Formula  Symmetry  System  Method  Result
monoclinic Cl7 Sb1 Zn1  C2/m, no. 12  -  r2SCAN+rVV10  calculated density 3.22 g cm⁻³; E_compound − E_competing phases -1 meV atom⁻¹; E_coh per atom 2.60 eV per atom
hexagonal Co1 Mg1 Mo1  P63/mmc, no. 194  -  r2SCAN  average volume per atom 14 A^3/atom
monoclinic nickel(II) pyrophosphate  C2/c, no. 15  -  r2SCAN+U  maximum on-site magnetic moment 1.74 μ_B; magnetisation μ_0M 0.00 T; energy gain of the FM state over the most stable alternative spin configuration -1.6 meV per magnetic atom
Cr2SiO4  Fddd  -  r2SCAN+U  shear modulus μ 67 GPa; Young's modulus 169 GPa
orthorhombic Co2 N3 Sc1 Sr2  Cmc21, no. 36  -  r2SCAN  average volume per atom 17 A^3/atom
monoclinic Ba1 Cs2 Se5 Ti1  P21, no. 4  gap: HSE06, wavelength: 589, thickness: 500  r2SCAN with independent particles and HSE06's gap, at long wavelengths  long-wavelength refractive index (IPA) 2.50; Δn(ω→0) in the IPA 0.459
orthorhombic Ag3 Pt1 Sb1 Te4  Pbca, no. 61  -  r2SCAN+rVV10  average volume per atom 25 A^3/atom
SnMo2O5  Pmmm  -  r2SCAN+rVV10  average volume per atom 12 A^3/atom
YRu3P4  P21/c  no spin  r2SCAN+rVV10  formation enthalpy -0.9 eV per atom
orthorhombic Cs2 Sn1 Zn1  Cmcm, no. 63  temperature: 300, doping: 20  scattering in proportion to the density of states in r2SCAN with spin-orbit coupling  thermoelectric power for 10²⁰ electrons/cm³ at 300 K assuming a relaxation time inversely proportional to the density of states -53 μV/K; thermopower at p = 10²⁰ cm⁻³ and T = 300 K with a scattering rate proportional to the density of states 95 μV/K
orthorhombic C2 Mn1 Y1  Amm2, no. 38  -  PBEsol  calculated density 5.77 g cm⁻³; E_compound − E_competing phases 56 meV atom⁻¹; density of states at the Fermi energy 0.26 per eV per atom
Ga2Sn2O5  P21/c  -  r2SCAN  average volume per atom 14 A^3/atom